DFT results

* triclinic C17H22O5S (P1, triclinic), at 3 gigapascals: HSE06+D3(BJ) (remark: doubtful) harmonic average of the effective mass of holes over crystal directions 3.956 m₀
* SiGe5N8 (Pm), +5.4% shear strain between [001] and [010]: r2SCAN meta-GGA (remark: doubtful: two programs disagree under PBEsol) harmonic average of the effective mass of holes over crystal directions 7.530 m₀
* triclinic C10H10Cl2CdN6O2 (P-1, triclinic): r²SCAN+D3(BJ) (remark: doubtful) harmonic average of the effective mass of holes over crystal directions 2.335 m₀
* rhombohedral Ca4ZnS5 (R-3m, rhombohedral): DFT (PBEsol) harmonic average of the effective mass of holes over crystal directions 0.533 m₀
* orthorhombic Cu2Ga4AsPSe4 (C222, orthorhombic): r2SCAN meta-GGA harmonic average of the effective mass of holes over crystal directions 0.179 m₀
* tetragonal AlB4N5 (I-4, tetragonal), uniaxial strain ε = +1.5% along [001]: TASK harmonic average of the effective mass of holes over crystal directions 0.577 m₀
* trigonal zinc fluorogermanate (P-31c, trigonal): DFT-LDA harmonic average of the effective mass of holes over crystal directions 3.699 m₀
* trigonal lanthanum lutetium oxide (P3m1, trigonal), uniaxial strain ε = +0.75% along [11-20]: DFT (PBEsol) harmonic average of the effective mass of holes over crystal directions 1.149 m₀, strain energy E_s 0.066 meV atom⁻¹, longitudinal stress in uniaxial tension (+) or compression (−) 0.229 GPa